DFT results

Crystal & Space group & System & Theory & Mean Ta–neighbor distance (3 nearest neighbors) [angstrom] & Mean W–neighbor distance (3 nearest neighbors) [angstrom] \\
\hline
monoclinic TiTaWVC₂ & Pm, #6 & 2 + 2 superlattice & DFT-r2SCAN & 2.142 & 2.112 \\